Computed values

BeV4O8 (space group F-43m) | r²SCAN+U | largest atomic magnetic moment 1.12 Bohr magnetons | volume magnetization μ0M 0.00 T | energy gain of the FM state over the most stable alternative spin configuration -9 meV per magnetic atom
Li2FeTeO6 (space group Pc) | r2SCAN | largest atomic magnetic moment 3.08 Bohr magnetons | volume magnetization μ0M 0.00 T | energy gain of the FM state over the most stable alternative spin configuration -19.2 meV per magnetic atom
FeWCl6 (space group Cc) | r²SCAN+U+rVV10 | largest atomic magnetic moment 4.02 Bohr magnetons | volume magnetization μ0M 0.12 T | energy gain of the FM state over the most stable alternative spin configuration -72.5 meV per magnetic atom
Rb2NaMoF6 (space group P4/mmm) | r²SCAN+U | largest atomic magnetic moment 1.70 Bohr magnetons | volume magnetization μ0M 0.00 T | energy gain of the FM state over the most stable alternative spin configuration -17 meV per magnetic atom